With r²SCAN+rVV10, we obtain for the thallium protactinium selenide Tl3PaSe4 (Cmmm, #65) a Tl 6s electron count per atom (filled states) of 1.9, an occupied Tl 6s band center relative to the valence band maximum of -4.88 eV, a Tl 6p electron count per atom (filled states) of 1.0, a Pa 6d electron count per atom (filled states) of 2.7, a Pa 5f electron count per atom (filled states) of 1.6 and an occupied Pa 5f band center relative to the valence band maximum of -1.73 eV.
Calculations on C7H4O3Pb (P2_1/c, #14) with r²SCAN+rVV10 yield a C 2p electron count per atom (filled states) of 2.7, an occupied C 2p band center relative to the valence band maximum of -5.05 eV, an O 2p electron count per atom (filled states) of 4.7 and an occupied O 2p band center relative to the valence band maximum of -3.72 eV.
Calculations on Zr2CuAl8 (P4/mmm) with DFT-r2SCAN yield a Zr 4d electron count per atom (filled states) of 3.5, a centroid of the occupied Zr 4d PDOS (EF = 0) of -2.77 eV, a Cu 3d electron count per atom (filled states) of 9.7, a centroid of the occupied Cu 3d PDOS (EF = 0) of -5.00 eV, an Al 3p electron count per atom (filled states) of 2.2 and a centroid of the occupied Al 3p PDOS (EF = 0) of -4.09 eV.
With DFT-r2SCAN, we obtain for the Zr-Nb-Rh compound Zr3NbRh2 (P4/mmm, #123) a Zr 4d electron count per atom (filled states) of 2.9, a centroid of the occupied Zr 4d PDOS (EF = 0) of -2.35 eV, a Nb 4d electron count per atom (filled states) of 4.3, a centroid of the occupied Nb 4d PDOS (EF = 0) of -1.49 eV, a Rh 4d electron count per atom (filled states) of 8.3 and a centroid of the occupied Rh 4d PDOS (EF = 0) of -3.13 eV.
Calculations on the tantalum aluminum boride Ta2AlB6 (P6/mmm, #191) with DFT-r2SCAN yield a Ta 5d electron count per atom (filled states) of 4.0, a centroid of the occupied Ta 5d PDOS (EF = 0) of -5.05 eV, an Al 3p electron count per atom (filled states) of 1.4, a centroid of the occupied Al 3p PDOS (EF = 0) of -9.29 eV, a B 2p electron count per atom (filled states) of 2.6 and a centroid of the occupied B 2p PDOS (EF = 0) of -6.76 eV.
Calculations on Br2F12Pb7 (P-6, #174) with DFT-r2SCAN yield a F 2p electron count per atom (filled states) of 5.6 and an occupied F 2p band center relative to the valence band maximum of -2.89 eV.
Calculations on the barium thorium iridium oxide Ba2ThIrO6 (Fm-3m, #225) with DFT-r2SCAN yield an Ir 5d electron count per atom (filled states) of 6.6, a centroid of the occupied Ir 5d PDOS (EF = 0) of -3.41 eV, an O 2p electron count per atom (filled states) of 4.9 and a centroid of the occupied O 2p PDOS (EF = 0) of -3.78 eV.
Calculations on C16H12N2O (P2_1, #4) with r²SCAN+rVV10 yield a C 2p electron count per atom (filled states) of 2.8, an occupied C 2p band center relative to the valence band maximum of -5.24 eV, a H 1s electron count per atom (filled states) of 0.7, an occupied H 1s band center relative to the valence band maximum of -5.86 eV, an O 2p electron count per atom (filled states) of 4.6 and an occupied O 2p band center relative to the valence band maximum of -3.48 eV.